{"compound": "ZrP2O6F2", "space_group": "P-3m1", "method": "rev-vdW-DF2", "bulk elastic modulus [GPa]": 38}
{"compound": "KScSeTe", "space_group": "R3m", "method": "PET-MAD-S 1.6 (machine-learned potential)", "bulk elastic modulus [GPa]": 29}